First-principles data

GGA-PBEsol predicts that a sheet of YNbN2Br2 has a mean NN distance of 2.303 Å, a distance between the outermost atomic planes of 6.026 Å, a lattice constant a of 3.584 Å, a length of lattice vector b of 4.034 Å and a mean distance between the yttrium site and the 4 closest atoms of 2.272 Å.
GGA-PBE gives tantala (Cmmm, #65) (+4.5% uniaxial strain along [001], other dimensions held) a mean NN distance of 1.973 Å, a d_min(Ta–first shell) of 1.913 Å and a distance from Ta to its farthest first-shell neighbor of 2.221 Å.
GGA-PBEsol gives a sheet of SnSSe a mean NN distance of 2.626 Å, a distance between the outermost atomic planes of 3.063 Å, a lattice constant a of 3.724 Å and a mean distance between the tin site and the 6 closest atoms of 2.640 Å.
GGA-PBE gives a sheet of Al2SeS (-2% biaxial strain in its plane) a mean NN distance of 2.378 Å, a distance between the outermost atomic planes of 4.895 Å, a d_min(Al–first shell) of 2.333 Å and a distance from Al to its farthest first-shell neighbor of 2.595 Å.